FeB-type titanium monosilicide (Pnma) by PW91 => D(E) averaged from about 0.2 eV below to about 0.2 eV above E_F 0.311 states/eV per atom